DFT results

indium monosulfide (InS) (R3m, #160) / r2SCAN / maximum longitudinal piezoelectric coefficient e_33* 3.83 C/m2 / largest longitudinal piezoelectric modulus d 200 pC/N / highest piezoelectric d constant for shear deformation 156 pC/N / magnitude of the hydrostatic piezoelectric coefficient d_h 184 pC/N / max. longitudinal piezo voltage constant g 182 mV m/N / maximum k_t² 67.8 %
Na10SrSn12 (I-43m) / r2SCAN / maximum longitudinal piezoelectric coefficient e_33* 0.19 C/m2 / largest longitudinal piezoelectric modulus d 5.7 pC/N / highest piezoelectric d constant for shear deformation 10.0 pC/N / magnitude of the hydrostatic piezoelectric coefficient d_h 0.0 pC/N / max. longitudinal piezo voltage constant g 36.9 mV m/N / maximum k_t² 0.5 %
BrLaMoO4 (Pc, #7) / r2SCAN / maximum longitudinal piezoelectric coefficient e_33* 1.29 C/m2 / largest longitudinal piezoelectric modulus d 19.3 pC/N / highest piezoelectric d constant for shear deformation 23.1 pC/N / magnitude of the hydrostatic piezoelectric coefficient d_h 2.6 pC/N / max. longitudinal piezo voltage constant g 143 mV m/N / maximum k_t² 11.5 %
AsGa3Se2Te (Cm, #8) / r2SCAN+rVV10 and r2SCAN / maximum longitudinal piezoelectric coefficient e_33* 0.27 C/m2 / largest longitudinal piezoelectric modulus d 3.8 pC/N / highest piezoelectric d constant for shear deformation 6.7 pC/N / magnitude of the hydrostatic piezoelectric coefficient d_h 3.2 pC/N / max. longitudinal piezo voltage constant g 34.8 mV m/N / maximum k_t² 0.8 %
ordered PbZr0.75Ti0.25O3 (Pm, #6) / r2SCAN / maximum longitudinal piezoelectric coefficient e_33* 5.15 C/m2 / largest longitudinal piezoelectric modulus d 84.1 pC/N / highest piezoelectric d constant for shear deformation 185 pC/N / magnitude of the hydrostatic piezoelectric coefficient d_h 14.6 pC/N / max. longitudinal piezo voltage constant g 100 mV m/N / maximum k_t² 27.6 %
CrO6PtTa (P42nm, #102) / PBEsol+U / maximum longitudinal piezoelectric coefficient e_33* 0.60 C/m2 / largest longitudinal piezoelectric modulus d 1.5 pC/N / highest piezoelectric d constant for shear deformation 1.2 pC/N / magnitude of the hydrostatic piezoelectric coefficient d_h 1.2 pC/N / max. longitudinal piezo voltage constant g 9.0 mV m/N / maximum k_t² 0.5 %
Ca2MgBi2 (Cmc21) / r2SCAN+rVV10 and r2SCAN / maximum longitudinal piezoelectric coefficient e_33* 0.97 C/m2 / largest longitudinal piezoelectric modulus d 52.3 pC/N / highest piezoelectric d constant for shear deformation 60.2 pC/N / magnitude of the hydrostatic piezoelectric coefficient d_h 23.9 pC/N / max. longitudinal piezo voltage constant g 198 mV m/N / maximum k_t² 13.5 %
ZnIn2Te3S (P1) / r2SCAN+rVV10 and r2SCAN / maximum longitudinal piezoelectric coefficient e_33* 0.24 C/m2 / largest longitudinal piezoelectric modulus d 5.9 pC/N / highest piezoelectric d constant for shear deformation 10.4 pC/N / magnitude of the hydrostatic piezoelectric coefficient d_h 0.2 pC/N / max. longitudinal piezo voltage constant g 57.2 mV m/N / maximum k_t² 0.8 %
half-Heusler GeNiTi / r2SCAN / maximum longitudinal piezoelectric coefficient e_33* 0.14 C/m2 / largest longitudinal piezoelectric modulus d 0.7 pC/N / highest piezoelectric d constant for shear deformation 1.1 pC/N / magnitude of the hydrostatic piezoelectric coefficient d_h 0.0 pC/N / max. longitudinal piezo voltage constant g 2.8 mV m/N / maximum k_t² 0.0 %
HgIn4P4S (R3m, #160) / r2SCAN+rVV10 and r2SCAN / maximum longitudinal piezoelectric coefficient e_33* 0.27 C/m2 / largest longitudinal piezoelectric modulus d 2.4 pC/N / highest piezoelectric d constant for shear deformation 3.1 pC/N / magnitude of the hydrostatic piezoelectric coefficient d_h 1.5 pC/N / max. longitudinal piezo voltage constant g 20.5 mV m/N / maximum k_t² 0.5 %
Bi14O36Se5 (C2, #5) / r2SCAN / maximum longitudinal piezoelectric coefficient e_33* 0.70 C/m2 / largest longitudinal piezoelectric modulus d 8.0 pC/N / highest piezoelectric d constant for shear deformation 11.6 pC/N / magnitude of the hydrostatic piezoelectric coefficient d_h 2.3 pC/N / max. longitudinal piezo voltage constant g 25.8 mV m/N / maximum k_t² 1.2 %
MgPt3(SO4)6 (R3) / r2SCAN and HSE06 / maximum longitudinal piezoelectric coefficient e_33* 0.26 C/m2 / largest longitudinal piezoelectric modulus d 5.3 pC/N / highest piezoelectric d constant for shear deformation 6.2 pC/N / magnitude of the hydrostatic piezoelectric coefficient d_h 2.5 pC/N / max. longitudinal piezo voltage constant g 84.2 mV m/N / maximum k_t² 1.6 %
La4Ga6O15 (Ima2) / r2SCAN / maximum longitudinal piezoelectric coefficient e_33* 0.70 C/m2 / largest longitudinal piezoelectric modulus d 10.2 pC/N / highest piezoelectric d constant for shear deformation 25.8 pC/N / magnitude of the hydrostatic piezoelectric coefficient d_h 1.0 pC/N / max. longitudinal piezo voltage constant g 51.0 mV m/N / maximum k_t² 1.3 %
ordered BaTe0.5Se2.5 (Cm, #8) / r2SCAN+rVV10 and r2SCAN / maximum longitudinal piezoelectric coefficient e_33* 0.14 C/m2 / largest longitudinal piezoelectric modulus d 3.2 pC/N / highest piezoelectric d constant for shear deformation 6.6 pC/N / magnitude of the hydrostatic piezoelectric coefficient d_h 0.9 pC/N / max. longitudinal piezo voltage constant g 17.9 mV m/N / maximum k_t² 0.2 %
InSbTe3 (R3m, #160) / r2SCAN+rVV10 and r2SCAN / maximum longitudinal piezoelectric coefficient e_33* 3.44 C/m2 / largest longitudinal piezoelectric modulus d 211 pC/N / highest piezoelectric d constant for shear deformation 443 pC/N / magnitude of the hydrostatic piezoelectric coefficient d_h 22.0 pC/N / max. longitudinal piezo voltage constant g 162 mV m/N / maximum k_t² 27.6 %
Ga2MgTe4 (I-42m, #121) / r2SCAN+rVV10 and r2SCAN / maximum longitudinal piezoelectric coefficient e_33* 0.13 C/m2 / largest longitudinal piezoelectric modulus d 2.7 pC/N / highest piezoelectric d constant for shear deformation 4.9 pC/N / magnitude of the hydrostatic piezoelectric coefficient d_h 0.0 pC/N / max. longitudinal piezo voltage constant g 28.5 mV m/N / maximum k_t² 0.3 %